When ordered In0.5Ga0.5 (No. 59) is calculated with r2SCAN meta-GGA, the ε2^inter(0.5 eV) is 81, the ε2^inter(0.75 eV) is 135, the ε2^inter(1 eV) is 58, the ε2^inter(1.25 eV) is 30, the ε2^inter(1.5 eV) is 25 and the ε2^inter(2 eV) is 14. We ran r2SCAN+rVV10 on Tl2RuCl6 (No. 139) and found that its Bader volume averaged over Tl sites is 28.7 Å^3, its Bader volume averaged over Ru sites is 12.3 Å^3 and its Bader volume averaged over Cl sites is 26.0 Å^3. When Cs2RuP4O13 (P-1) is calculated with r2SCAN meta-GGA, the total magnetic moment per atom is 0.00 μB/atom. When PdInF6 (P-1) is calculated with r2SCAN meta-GGA, the valence-band separation Ev1 − Ev2 within the VBM spin channel is 0.91 eV. When Eu3Pt7B2 (R-3m) is calculated with r2SCAN meta-GGA, the ε2^inter(0.5 eV) is 66, the ε2^inter(0.75 eV) is 52, the ε2^inter(1 eV) is 43, the ε2^inter(1.25 eV) is 39, the ε2^inter(1.5 eV) is 32 and the ε2^inter(2 eV) is 17. We ran r2SCAN+U on CrReO4 (C2/m) and found that its ε2^inter(3 eV) is 3.9 and its ε2^inter(5 eV) is 4.4. When C5H4N4O (No. 15) is calculated with r2SCAN+rVV10, the mean net atomic charge of C from Bader analysis is 0.41 e, the mean net atomic charge of H from Bader analysis is 0.25 e, the mean net atomic charge of O from Bader analysis is -0.72 e and the mean net atomic charge of N from Bader analysis is -0.58 e. When La4SiTe2S (P2/m) is calculated with r2SCAN+rVV10, the lanthanum 5d density of states at the Fermi energy per eV per lanthanum atom is 0.63, the lanthanum 4f density of states at the Fermi energy per eV per lanthanum atom is 0.093, the silicon 3p density of states at the Fermi energy per eV per silicon atom is 0.13, the tellurium 5s density of states at the Fermi energy per eV per tellurium atom is 0.002, the tellurium 5p density of states at the Fermi energy per eV per tellurium atom is 0.074 and the sulfur 3p density of states at the Fermi energy per eV per sulfur atom is 0.035. We ran r2SCAN meta-GGA on La3Mg2Au3In (No. 38) and found that its elastic tensor component C44 is 23.5 GPa, its elastic tensor component C55 is 31.2 GPa and its elastic tensor component C66 is 37.4 GPa. When Rb2NpO2F4 (No. 12) is calculated with r2SCAN meta-GGA, the saturation magnetization is 0.072 T. We ran r2SCAN meta-GGA on CeCrB4 (No. 55) and found that its E_f is -0.59 eV/atom. When MgHf5 (P-62m) is calculated with r2SCAN meta-GGA, the elastic tensor component C11 is 177 GPa, the elastic tensor component C12 is 56.2 GPa, the elastic tensor component C13 is 57.7 GPa, the elastic tensor component C33 is 188 GPa and the elastic tensor component C44 is 56.7 GPa. When LiSr2PtO6 (No. 14) is calculated with r2SCAN meta-GGA, the electronic DOS at the Fermi energy is 0.089 per eV per atom. When KLuZnS3 (No. 63) is calculated with r2SCAN meta-GGA, the me* along a is 0.29 m0, the me* along c is 1.3 m0 and the me* along b is 1.4 m0. When RbCaFe2Br8 (No. 2) is calculated with r2SCAN+U+rVV10, the Bader volume averaged over Rb sites is 31.9 Å^3, the Bader volume averaged over Ca sites is 13.8 Å^3, the Bader volume averaged over Fe sites is 13.5 Å^3 and the Bader volume averaged over Br sites is 39.6 Å^3. When VHTeSe (R3m) is calculated with r2SCAN+rVV10, the nearest-neighbour V–H distance is 1.94 Å, the nearest-neighbour V–Se distance is 2.52 Å and the nearest-neighbour H–Te distance is 2.66 Å.